Calculated properties

formula & space group & system & functional & remark & result \\
\hline
the gas-phase reaction InF3(C2H4) → InF3 + C2H4 & - & - & ωB97M(2)//PBE0-D3(BJ) & this method missed its lab check & DH_298 (bond dissociation enthalpy) 72.7 kJ/mol \\
CH3C(CH)C(CH2)CH3* + O* → CH3C(C)C(CH2)CH3* + OH* step on the (0001) surface of Ru & - & - & non-spin-polarized r2SCAN+rVV10//rev-vdW-DF2 & the same calculation in rev-vdW-DF2 missed its lab check; these minima needn't be the lowest & forward activation energy from the local minimum immediately preceding the transition state 1.275 eV; reverse barrier from the local minimum just after the transition state 0.993 eV \\
low quartz (SiO2) & - & C at the Si position adjacent to Sn at the Si position, charge +1, spin 1/2, about C1 symmetry, nucleus: Si with 4 O at 1.60 to 1.67 Å, 1.67 Å from the atom with the most spin & DD-PBE0 on HSE06 geometries & - & Voronoi atomic spin population ρ -0.003 electrons \\
SiC & P63mc & He occupying an interstitial site at a (6,2) double Shockley fault lying in the (0001) plane, 4H stacking, Zhdanov indices ordered towards the Si face, total charge 0 e & PBEsol on rescaled r2SCAN geometries (VASP) & not checked against measurements & E_seg at the lowest-energy site in or beside the fault (negative means bound) 0.530 eV \\
freestanding HfO2 membrane with (111) faces and 2 cation layers, derived from the polar oIII polymorph (Pca2_1) & - & polar c axis, 1×2 supercell, 1 O²⁻ added to the positive surface and as many removed from the negative surface per 90 Å² cell, surfaces labeled by the as-cut polarization & PBEsol on r2SCAN+rVV10 geometries & not checked against measurements; the film left that phase as it relaxed, and what it became depends on the search & surface excess energy per unit area relative to the parent crystal, averaged over both sides 1.278 J/m²; total energy relative to the bulk m-phase (P21/c) 955.5 meV per cation; energy of the modified slab minus that of the bare slab, per pair of charges added to the faces -0.068 eV; ΔE_vac (P+ surface minus P− surface) -0.46 eV \\
Mo(110) (clean surface) & - & Cl atom (in C10H9ClHf; bonded to Hf, and to 3 Mo of the surface) of reacted HfCp2Cl2 (split into C10H9ClHf (on Mo), H (on Mo) and Cl (on Mo)), θ = 0.89 nm⁻² & r2SCAN+rVV10 & other products may be lower & bonded Cl–Hf distance 2.73 Å; shortest Cl(adsorbate)–Mo(surface) bond length 2.59 Å; longest Cl–Mo bond length to the surface 2.77 Å; vertical offset Δz from the highest non-H atom of the pre-adsorption surface 2.1 Å \\
molecular H2 interstitial defect in amorphous GaZnO (Ga/Zn = 1/1) & - & averaged over sites bordering voids & HSE06 + transition-state theory with r2SCAN prefactors & a learned potential made the glass; not checked against measurements & log₁₀(k/s⁻¹) of the lowest-barrier H2 migration hop at 100 °C, q = 0 1.6; log₁₀(k/s⁻¹) of the lowest-barrier H2 migration hop at 250 °C, q = 0 4.6; log₁₀(k/s⁻¹) of the lowest-barrier H2 migration hop at 400 °C, q = 0 6.3 \\
reaction Cu(CH3)* → Cu* + CH3* on Al-terminated θ-CuAl2(001) & - & - & RPBE//rev-vdW-DF2 & this method puts whole depositions too far uphill; the surface itself rearranges & reaction energy relative to isolated adsorbed species, without coadsorbate interactions -0.04 eV \\
Si2ON2 & Cmc21 & W on Si's site, with the pure elements as reservoirs & rev-vdW-DF2 with HSE06 band edges & not checked against measurements & energy of defect formation with the Fermi level at the gap centre 5.32 eV; energetically most favorable charge state, Fermi level halfway between VBM and CBM 0.00 e \\
aqueous [MoO3(C9H6NO)(H2O)]⁻ & - & octahedral, singlet, ligand bound by 1 phenolic O and 1 ring N; ligand, in any protonation state: 8-hydroxyquinolinate & B3LYP-D4/C-PCM with 12 explicit outer waters & - & mean bond length from Mo to the ligand's phenolic O 2.108 Å; mean Mo–N_ring bond distance 2.323 Å; average Mo–O(oxo) bond length 1.753 Å; average Mo–OH₂ bond length 2.339 Å; number of H-bonds donated to outer-shell waters 2; number of hydrogen bonds donated to the solute by outer-shell water molecules 7 \\
amorphous In-Ga-O with In:Ga = 1:1 & - & O atom (neighbours Ga at 1.84 Å (which has 4 O), In at 2.15 Å (5 O), In at 2.18 Å (6 O)), quenched structure 3, no defects, broadening of 1 eV, energy axis shifted so the ZnO peak matches experiment & r2SCAN with half a core hole & such values missed their lab check; a learned potential made the glass & onset energy of the oxygen K-edge NEXAFS spectrum at the 0.25 Mb level 531.27 eV; intensity-weighted mean energy of the O K-edge absorption (528–548 eV) 538.68 eV; O K-edge XAS peak position (1st of 3 peaks) 532.8 eV; O K-edge XAS peak position (peak 2 of 3) 537.0 eV; O K-edge absorption peak energy (3rd of 3 peaks) 541.7 eV \\
isolated neutral Ni–In atom pair & - & state: lowest found, ratio: interaction energy / unscreened nuclear repulsion energy & scalar-relativistic r2SCAN & not checked against measurements & screening function of the repulsive pair potential at 0.3 Å 0.131; screening function of the repulsive pair potential at 0.35 Å 0.102; screening function of the repulsive pair potential at 0.4 Å 0.0815; screening function of the repulsive pair potential at 0.45 Å 0.0662; screening function of the repulsive pair potential at 0.5 Å 0.0530; screening function of the repulsive pair potential at 0.6 Å 0.0334 \\
midpoint structure between the AbbA BccB and AbbA CaaC registries of R-stacked bilayer InSe & - & under a normal load of 1 GPa, stacking sequence read from the bottom, uppercase = anion & optB86b-vdW & not checked against measurements; sensitive to the choice of valence shells & energy (enthalpy) relative to AbbA BccB stacking 32.01 meV per unit cell; van der Waals gap (distance between facing atomic planes) 2.974 Å \\
a-InGaZnO (In:Ga:Zn = 2:1:1) & - & Ga atom (with a share of the trapped electrons; neighbours O at 1.82, 1.83 and 1.91 Å; nearest metal Ga at 2.48 Å; 3.33 Å from the defect) at an O vacancy holding one H (charge -1; as H on metal; the missing O was bonded to 1 In, 1 Ga and 1 Zn; nearest metals Zn at 1.9 Å, In at 2.2 Å, Ga at 2.4 Å, Ga at 3.0 Å and Ga at 3.4 Å) & r2SCAN meta-GGA & not checked against measurements; a learned potential made the glass; metals trap two of the electrons, and in HSE06 such forms are almost never as stable as charge +1; includes a lasting rearrangement of the glass; without the cell's charged background, about 0.2 eV higher per unit of positive charge; with the core hole its sign may differ & Ga 1s BE shift (initial state only) vs. mean Ga BE of the defect-free film -0.13 eV; initial-state Ga 1s core-level binding energy shift relative to the same atom in the defect-free structure 0.03 eV \\
a-InGaZnO4 (cooling rate 270 K/ps) & - & O atom (bonded to 2 In, 1 Ga and 1 Zn; to 1 In, 1 Ga and 2 Zn without the defect; 3.54 Å from the defect) at an O vacancy (charge +2; the missing O was bonded to 2 In and 2 Zn; nearest metals In at 2.2 Å, In at 2.4 Å, Zn at 2.7 Å, Zn at 2.9 Å and Zn at 3.1 Å) & r2SCAN meta-GGA & not checked against measurements; a learned potential made the glass; without the cell's charged background, about 0.2 eV higher per unit of positive charge; with the core hole its sign may differ & O 1s BE shift (initial state only) vs. mean O BE of the defect-free film 0.15 eV; initial-state O 1s core-level binding energy shift relative to the same atom in the defect-free structure 0.12 eV \\
gaseous Se(NMe2)(OH)⁺ & - & doublet, cation of: (dimethylamido)(hydroxo)selenium & ωB97X-D3(BJ) & - & Hirshfeld charge of the selenium atom 0.54 e; Hirshfeld charge on the NMe2 ligand 0.42 e; Hirshfeld charge on the hydroxyl group 0.04 e; Hirshfeld atomic spin population of selenium 0.41; spin population (Hirshfeld) on N(CH3)2 0.56; spin population (Hirshfeld) of the hydroxido ligand 0.04 \\
perovskite SrTiO3 with 1 Zn for Ti and 2 La for Sr in 4 formula units & - & lowest arrangement found, stress-free, space group P1, pseudocubic axes a ≤ b ≤ c, single domain at 0 K and fixed strain & DFT-LDA & the same calculation in r2SCAN+rVV10 missed its lab check; the cell is polar, so this may be a frozen ferroelectric's response; omits the quantum motion that keeps real SrTiO3 non-polar & isotropic average of the static dielectric tensor 73.3; static dielectric tensor component εaa 102; εb(0) 64.7; static dielectric constant along c 53.8 \\
RhH(CO)* dissociation into RhH* and CO* on Rh(111) & - & - & RPBE//rev-vdW-DF2 & - & reaction barrier measured from the adsorbed reactant 0.19 eV \\
MoSi2 & I4/mmm & free-standing 1.17 nm thick (001) film, 9 atomic layers, both faces Si-terminated and cut 1.29 Å above the next Mo layer, with 9.7 Cl atoms/nm² adsorbed in an ordered layer on the top face, 300 K, current along [010] & PBEsol on rescaled r2SCAN geometries & not checked against measurements; the adsorbed atoms are so close that they probably repel and overlap & ballistic Landauer conductance per width 5.68 G₀/nm; Sharvin conductance per unit cross section GSh/A 0.376 ×10¹⁵ S/m²; ballistic conductance per area normalized to the bulk value 3.20; σ/σ_bulk (same constant τ) 2.22; ballistic conductance relative to the clean film along the same crystal direction 1.49 \\
free-standing (-111) slab of monoclinic (P21/c) Hf0.5Zr0.5O2 with 6 cation layers & - & Hf and Zr in alternate planes, bare, doped with 2 La for Hf and 1 O vacancy per 44 Å² cell, dopants in the outermost cation layer & PBEsol on r2SCAN+rVV10 geometries & not checked against measurements & energy to incorporate lanthanum from hexagonal La2O3 while expelling monoclinic HfO2 -0.534 eV per La; E_vac offset change vs. undoped film (dopant-side face − far face) -1.53 eV \\
intermediate in the aqueous cleavage of the Si-B bond of SiH2(OH)-BH3⁻ (a cluster model of boron-doped silicon) by HF2⁻ & - & 3 further explicit waters, etchant at 1 mol/L, direct path with no adduct; at this point: with the bond whole & B3LYP-D4/C-PCM & continuum solvation is poor at so high a charge & Si-B bond distance (bond to the leaving group) 2.238 Å \\
perovskite SrTiO3 with 7 Ba for Sr in 8 formula units & - & one quasi-random cell, stress-free, space group R3m, pseudocubic axes a ≤ b ≤ c & r2SCAN+rVV10 & this method missed its lab check; the cell is polar, so this may be a frozen ferroelectric's response; omits the quantum motion that keeps real SrTiO3 non-polar & soft-mode frequency along the a axis 171 cm⁻¹; soft phonon frequency for polarization along b 171 cm⁻¹; soft-mode frequency ωs in the c direction 171 cm⁻¹; proportion of the ionic dielectric response along a arising from the soft phonon 0.13; fraction of the b-axis ionic permittivity due to the soft mode 0.13; soft-mode dielectric strength normalised to the sum over all polar phonons (E ∥ c) 0.13 \\
NiSi & Pnma & substrate-free layer, 0.84 nm thick, parallel to the (001) plane, 12-atomic-layer slab, both surfaces Si-terminated, unrelaxed spacing of 0.59 Å to the subsurface Ni layer, ordered O adlayer (5.9 atoms/nm²) on the top surface, T = 300 K, transport along [010] & RPBE on rescaled r2SCAN geometries & not checked against measurements & ballistic-limit G/W (chemical potential shift Δμ = -0.2 eV) 4.39 G₀/nm; ballistic-limit G/W (chemical potential shift Δμ = -0.1 eV) 5.01 G₀/nm; ballistic-limit G/W (chemical potential shift Δμ = +0.1 eV) 6.07 G₀/nm; ballistic-limit G/W (chemical potential shift Δμ = +0.2 eV) 6.12 G₀/nm \\
gas-phase dissociation SeMe(NCO) → SeMe + NCO & - & - & r2SCAN-D4//ωB97X-D3(BJ) & not checked against measurements & BDE at 0 K 2.52 eV \\
gas-phase dissociative ionization e⁻ + ZnMe(OPh) → ZnMe + OPh⁺ + 2 e⁻ & - & - & PBE0-D3(BJ)//ωB97X-D3(BJ) & not checked against measurements & thermochemical threshold Eth(0 K) 11.74 eV \\
gaseous SiH2=NH & - & name: silanimine & B2GP-PLYP-D3(BJ)//ωB97X-D3(BJ) & - & ionisation energy (vertical) 9.90 eV; adiabatic ionization energy 9.14 eV; adiabatic electron affinity (AEA) 0.35 eV \\
(111) face of germanium capped with hydrogen atoms & - & reaction SiH2Cl2(g) + H* → SiH2Cl* + HCl(g) (exchange with a surface group; the two bonds swap partners) at a surface Ge atom, cell cross-section 1.25 nm² parallel to the surface & transition-state theory on RPBE//r2SCAN+rVV10 & not checked against measurements & decadic logarithm of the rate per available site in 1/s, from the gas phase over the barrier, at 1 Torr and 300 °C -18.8; decadic logarithm of the rate per available site in 1/s, from the gas phase over the barrier, at 1 Torr and 400 °C -15.6; decadic logarithm of the rate per available site in 1/s, from the gas phase over the barrier, at 1 Torr and 500 °C -13.3 \\
Si(111) whose top-layer Si atoms each carry one H & - & etch step (*Si)2SiBr2 + Br(g) → (*Si)SiBr3 + *Si• (Br• breaking the Si-Si back bond; once the site has reacted with 1 HBr), simulation cell with a 1.15 nm² cross-section parallel to the surface & r2SCAN+rVV10 & the path was followed in a higher electronic state; without the halogen atom's spin-orbit coupling & zero-point energy correction to the reaction energy, from separated reactants to product 0.01 eV \\
Mo(110) (bare) against a-Si3N4 terminated by NH2 at 4.3 per nm² and NH at 4.3 per nm² & - & initial uptake of Mo(CO)6 after the inhibitor methanesulfonic acid (100 Pa; a layer with a one-molecule gap in each cell wherever it stays), under 10 Pa of precursor & transition-state theory on rev-vdW-DF2//r2SCAN+rVV10 (no better than guessing on published processes) & this method missed its lab check on sticking probabilities; first steps on ideal surfaces, not a film's selectivity; one patch of a glass that a learned potential made; the slab has a lower form; this approach missed its lab check on selectivity; uptake on Mo(110) may be too low; uptake on Si3N4 may be too high & log10(R_Mo(110)/R_Si3N4) for uptake at 150 °C 0.8; log10(R_Mo(110)/R_Si3N4) for uptake at 250 °C -0.1; log10(R_Mo(110)/R_Si3N4) for uptake at 350 °C -0.7 \\
the reaction RuH2(PF3)2* → RuH2(PF3)* + PF3* on Ru/Si-terminated CsCl-type RuSi(110) & - & - & rev-vdW-DF2 & the barrier may be too low, as DFT didn't follow the whole path & breaking Ru-P bond distance at the TS 2.94 Å; imaginary frequency of the transition state (magnitude, rigid slab) 27 cm⁻¹; q_Bader(ads) at the TS -0.51 e; ZPE correction to the forward barrier 0.02 eV \\
gas-phase reaction Te(NiPr2)2 → TeH(NiPr2) + iPrN=CMe2 & - & - & ωB97M-V//PBE0-D3(BJ) & not checked against measurements & reaction enthalpy change, ΔH_rxn (298 K) 43.5 kJ/mol; reaction Gibbs free energy at 298 K and 1 bar -19 kJ/mol; reaction Gibbs free energy at 500 K and 1 bar -63 kJ/mol; reaction Gibbs free energy at 700 K and 1 bar -107 kJ/mol \\
the reaction WI4* → WI3* + I* on Si-terminated tetragonal WSi2(112) & - & - & rev-vdW-DF2 & this method puts whole depositions too far uphill; the surface itself rearranges & reaction energy relative to isolated adsorbed species, without coadsorbate interactions -1.80 eV \\